First-principles data

Compound & System & Functional & Effective coordination number of W & Mean bond length of W [Å] & Effective coordination number of O & Mean bond length of O [Å] \\
\hline
monoclinic Hf0.5Zr0.5O2, space group P21/c, with Ca on 3.12% and W on 3.12% of cation sites & cell and ions relaxed to zero stress, single Hf15Zr15CaWO64 SQS cell & r2SCAN+rVV10 & 6.3 & 1.973 & 3.4 & 2.128 \\